{"compound": "bare Cu(111) versus methylated amorphous SiO2 (a model of SiOCH), with 2.8 Si-CH3 and 1.4 OH per nm²", "system": "initial uptake of bis(ethylcyclopentadienyl)ruthenium after the inhibitor acetylacetone (enol) (100 Pa; a full layer wherever it stays), precursor at 10 Pa", "method": "transition-state theory on optB88-vdW//r²SCAN+rVV10 (no better than guessing on published processes)", "remark": "r2SCAN+rVV10 missed its lab check on sticking probabilities; first steps on ideal surfaces, not a film's selectivity; one patch of a glass that a learned potential made; the limits are for a further step that takes 1 s or no time; the slab may have a lower form; this approach missed its lab check on selectivity; uptake on Cu(111) may be too high; uptake on SiOCH may be too high", "lower estimate of log10 of the relative uptake rate, Cu(111) vs. SiOCH, at T = 150 °C": 9.4, "lower estimate of log10 of the relative uptake rate, Cu(111) vs. SiOCH, at T = 250 °C": 9.8, "lower estimate of log10 of the relative uptake rate, Cu(111) vs. SiOCH, at T = 350 °C": 7.6, "orders of magnitude by which uptake on Cu(111) is faster than on SiOCH at 150 °C, upper limit": 18.1, "orders of magnitude by which uptake on Cu(111) is faster than on SiOCH at 250 °C, upper limit": 13.2, "orders of magnitude by which uptake on Cu(111) is faster than on SiOCH at 350 °C, upper limit": 10.4}